Q: What does DFT-PBEsol give for TiRu2Ga [P4/mmm]?
A: The formation energy is -0.61 eV per atom.

Q: What does DFT-PBEsol give for cubic sodium telluride (Na₂Te) [Fm3̄m] (remark: without LO-TO splitting)?
A: The highest zone-center phonon frequency is 160 cm⁻¹.